{"compound": "reduced-density amorphous InGaZnO4 (ρ = 4.75 g cm⁻³)", "system": "O atom (bonded to 1 Ga and 2 Zn at 1.83 to 1.97 Å), pristine, quenched model 3", "method": "LAK on r2SCAN geometries", "remark": "such values missed their lab check; a learned potential made the glass", "quadrupole coupling C_Q of ¹⁷O [MHz]": 4.93}